Computed values

HSE06 at r²SCAN's lattice gives interstitial H (H(i)) in zircon-type ZrSiO4 (charge -1, C2h symmetry, local vibrational mode: the highest of 2) (remark: rough, as the stretch pulls hard on its neighbours) a harmonic wavenumber of 2156 cm-1.
RPBE at r²SCAN's lattice predicts that N on the O site neighboring Al on the Y site (NO–AlY) in C-type Y2O3 (charge 0, C1 symmetry, local vibrational mode: the highest of 2) (remark: its lab check passed, but had no case like this; may lie within the host's longitudinal optical band) has a harmonic wavenumber of 632 cm-1.
rev-vdW-DF2 gives the band of the symmetric Mo-O stretch of O bonded to Ga and Mo (one mode per cell) at the reacting site after the step MoO2Cl2 → MoO2Cl* + Cl* on bare GaAs(110) (1.4 nm² surface cell) (remark: the product may have lower forms) a harmonic wavenumber of 847 cm-1.
PBEsol at r²SCAN's lattice gives P on the Si site neighboring O on the C site (PSi–OC) in 4H-SiC (4H polytype, charge +2, Cs symmetry, local vibrational mode: the only one, mostly of atoms other than the defect's P and O, in a phonon gap) (remark: its lab check passed, but had no case like this) a harmonic wavenumber of 710 cm-1.
r²SCAN+rVV10 gives a loss peak (mostly the Si-H stretch of SiH bonded to three Si) in the infrared difference spectrum (after less before, reacting groups only, field normal to the surface, 20 cm-1 line width) of the step Si-H* + Hf(NEtMe)4 → Si-Hf(NEtMe)3* + HNEtMe on H-saturated Si(100)-2×1 (two H per dimer, one on each Si) (1.2 nm² surface cell) (remark: the product may have lower forms) a harmonic wavenumber of 2157 cm-1.
rev-vdW-DF2 predicts that the band of the symmetric Mo-O stretch of O bonded to C and two Mo (2 modes per cell) at the reacting site after the step Ru(dmbd)(CO)3 → Ru(dmbd)(CO)2* + CO* (dmbd = 2,3-dimethylbutadiene) on bare Mo(110) surface (1.1 nm² surface cell) (remark: such values missed their lab check in r2SCAN+rVV10; the product may have lower forms) has a harmonic wavenumber (intensity-weighted mean) of 355 cm-1.
rev-vdW-DF2 predicts that the band of the O-H stretch of OH bonded to Zr (the 2nd highest in wavenumber of 3 such; one mode per cell) at the reacting site before the step Zr-O-H* + HfCl4 → Zr-O-HfCl3* + HCl (earlier: ZrCl4 binds at O-H and loses Cl as HCl, then H2O replaces the grafted group's Cl with OH, releasing HCl (three times)) on α-cristobalite SiO2(101) with 4.9 single silanols per nm² (1.6 nm² cell) (remark: such values missed their lab check in r2SCAN+rVV10) has a harmonic wavenumber of 3717 cm-1.
RPBE at r²SCAN's lattice gives interstitial H neighboring Nb on the Hf site (H(i)–Nb(Hf)) in monoclinic HfO2 (charge -1, C1 symmetry, local vibrational mode: the 2nd highest of 3) a harmonic wavenumber of 1231 cm-1.